* tetragonal CaZn11 (space group I41/amd, no. 141): r²SCAN average on-site harmonic force constant for calcium 59 N/m, average on-site harmonic force constant for zinc 84 N/m
* groatite (NaCaMn2(HPO4)2(PO4)): r²SCAN+U average on-site harmonic force constant for sodium 40 N/m, average on-site harmonic force constant for calcium 129 N/m, average on-site harmonic force constant for manganese 145 N/m, average on-site harmonic force constant for hydrogen 172 N/m, average on-site harmonic force constant for phosphorus 1012 N/m, average on-site harmonic force constant for oxygen 349 N/m
* triclinic Ba2Cu7(AsO4)6 (space group P-1, no. 2): r²SCAN average on-site harmonic force constant for barium 108 N/m, average on-site harmonic force constant for copper 186 N/m, average on-site harmonic force constant for arsenic 735 N/m, average on-site harmonic force constant for oxygen 256 N/m
* Be3P2 (space group P42/nmc): r²SCAN average on-site harmonic force constant for beryllium 108 N/m, average on-site harmonic force constant for phosphorus 187 N/m